Calculated properties

Formula, Space group, System, Theory, Result
Pd2Mg(001), Pnma, 8.1 Å thick film, PBEsol, average DOS within approximately ±0.2 eV of the Fermi level 0.571 states/eV per atom
TaCs2Br6(110), Fm-3m, 15.1 Å thick film, SOGGA, average DOS within approximately ±0.2 eV of the Fermi level 1.212 states/eV per atom
Pd2Ge(100), I4/mmm, 13.9 Å thick film, r²SCAN+rVV10, average DOS within approximately ±0.2 eV of the Fermi level 0.401 states/eV per atom
fluorite-type In2Pt, -, -, HSE06, average DOS within approximately ±0.2 eV of the Fermi level 0.329 states/eV per atom; mean Fermi velocity ⟨v_F⟩ 13.33 10⁵ m/s
Sn4AuCo, -, "(10-10)-cut slab, thickness ≈ 8 Å, indexed as {211} in the underlying cubic cell", BEEF-vdW, average DOS within approximately ±0.2 eV of the Fermi level 0.603 states/eV per atom
TiAl, Pmma, "(010) surface, 9.7 Å film", mBEEF, average DOS within approximately ±0.2 eV of the Fermi level 1.043 states/eV per atom
Mg3La3PdAu2, P-62m, "(10-10) surface, 13.4 Å film", r2SCAN, average DOS within approximately ±0.2 eV of the Fermi level 0.906 states/eV per atom
RhIr2(001), I41/amd, 22.9 Å thick film, PBEsol, average DOS within approximately ±0.2 eV of the Fermi level 1.097 states/eV per atom
Ti2Ta2NbRu5, P4/mmm, "(101) surface, 12.0 Å film", PBEsol, average DOS within approximately ±0.2 eV of the Fermi level 0.772 states/eV per atom
InSnBi, F-43m, "(110) surface, 5.2 Å film", PBEsol, average DOS within approximately ±0.2 eV of the Fermi level 0.435 states/eV per atom
PtLa(110), Fm-3m, 4.2 Å thick film, HSE06, average DOS within approximately ±0.2 eV of the Fermi level 0.732 states/eV per atom
Ti2TaGe, P4/mmm, "(110) surface, 4.7 Å film", PBEsol, average DOS within approximately ±0.2 eV of the Fermi level 1.530 states/eV per atom